- YScAlN₃ (P3m1): PET-OMat-S (machine-learned potential) V/N 11.5 A^3/atom
- RhCuAl₄ (P4/mmm), under 9 GPa: DFT (PBEsol) volume strain ε_V -6.787 %
- body-centered cubic vanadium, under 10 GPa: DFT (PBE) near-Fermi-level density of states (DOS, window half-width ≈ 0.2 eV) 1.682 states/eV per atom, average band velocity magnitude at E_F 4.145 10⁵ m/s, ħω_p (directional average) 8.518 eV, product of resistivity and electron mean free path, averaged over directions 3.336 10⁻¹⁶ Ω m² [experiment: V (Im-3m) at ambient pressure: plasma energy = 5.29 eV (from infrared Drude fit, optical)]
- Ga₅PSb₄ (P4/mmm): DFT (PBEsol) (remark: doubtful) near-Fermi-level density of states (DOS, window half-width ≈ 0.2 eV) 0.483 states/eV per atom
- HfZrPdPtSi₂ (Pmc2₁), (010) in-plane biaxial strain of +1.6%, no out-of-plane cell relaxation: CHGNet 0.3.0 (machine-learned potential) strain energy E_s 7.578 meV/atom, ⟨σ_∥⟩ (tension positive) 4.425 GPa
- TiSi (titanium monosilicide) (Cmmm), uniaxial [100] strain of +2%: DFT (PBE) near-Fermi-level density of states (DOS, window half-width ≈ 0.2 eV) 0.555 states/eV per atom, σ_uniaxial (tensile > 0) 1.962 GPa
- NbP (niobium phosphide) (I4₁md), under 2.5 GPa: optB88-vdW V/N 16.0 A^3/atom
- ScCu₂ (I4/mmm), (001) biaxial strain, ε = -0.8%: DFT (PBE) lowest ω_opt(Γ) (< 0 if imaginary) 156.4 cm⁻¹
- CuZnAs (F4̄3m), (001) biaxial strain, ε = +1%: PET-MAD-S 1.6 (machine-learned potential) V/N 16.6 A^3/atom
- Y₂CaSe₄ (Fd3̄m): revPBE m_e* 0.52 m₀
- Nb₅N₆ (P6₃/mcm), (0001) biaxial strain, ε = +3%: DFT (PBEsol) near-Fermi-level density of states (DOS, window half-width ≈ 0.4 eV) 0.328 states/eV per atom, strain energy E_s 33.83 meV/atom, ⟨σ_∥⟩ (tension positive) 15.88 GPa
- Ru2GeSi (P21), +0.75% uniaxial strain along [010]: DFT (PBE) (remark: without LO-TO splitting) maximum zone-center phonon frequency (no LO-TO splitting) 411 cm⁻¹